Simulation summary

Sc2GaAl3N6 (P3m1), neutral Sc monovacancy (site 1 of 2), 48-atom cell | sX-LDA | computed largest energy gap near the Fermi level: 1.591 eV | computed E_LUMO − E_HOMO: 0.000 eV | total magnetic moment per cell: 2.998 μ_B | largest local spin magnetic moment μ_spin: 0.379 μ_B
Cd7S5Se2 (I-4m2), Sb-on-Se substitution, 1 in 4 | HSE06 | computed largest energy gap near the Fermi level: 0.852 eV | computed E_LUMO − E_HOMO: 0.000 eV
BaSn3O4 (P-62c) | HSE06 | computed largest energy gap near the Fermi level: 2.579 eV | computed E_LUMO − E_HOMO: 2.579 eV
CsRbMg2Bi2 (P4mm), neutral Bi monovacancy (site 2 of 2), 48-atom cell | PBEsol (remark: doubtful) | computed largest energy gap near the Fermi level: 0.600 eV
Mo3Te4 (R-3), Hf substituting for Mo, 1 in 12 | r2SCANh | computed largest energy gap near the Fermi level: 0.288 eV; vs observed: undoped Mo3Te4 (hR15, R-3): band gap = 0 eV (a metal, no gap)
SrSnS3 (Cmcm) | GW (G0W0@r2SCAN) | computed largest energy gap near the Fermi level: 1.310 eV | computed E_LUMO − E_HOMO: 1.310 eV
La2Ti2O7 (C2/m), neutral O monovacancy (site 1 of 3), 33-atom cell | DD-r2SCANH (remark: doubtful) | computed largest energy gap near the Fermi level: 3.657 eV; vs observed: undoped La2Ti2O7 (monoclinic perovskite, P21): band gap = 3.8 eV
ZrIn15S16 (Cm) | HSE06 | computed largest energy gap near the Fermi level: 0.488 eV | computed E_LUMO − E_HOMO: 0.000 eV
Ba2Ag2AsSb (P-6m2) | HSE06 (remark: doubtful) | computed largest energy gap near the Fermi level: 0.395 eV
Cs2AgAuCl6 (I4/mmm), F substituting for Cl (next to 1 Ag), 1 in 24 | HSE06 | computed largest energy gap near the Fermi level: 1.995 eV | computed E_LUMO − E_HOMO: 1.448 eV
HgI2, Cd-on-Hg substitution in a sheet, 1 in 8 | HSE06 | computed largest energy gap near the Fermi level: 2.971 eV | computed E_LUMO − E_HOMO: 2.971 eV
GeSi11 (C222) | HSE06 | computed largest energy gap near the Fermi level: 1.155 eV | computed E_LUMO − E_HOMO: 1.155 eV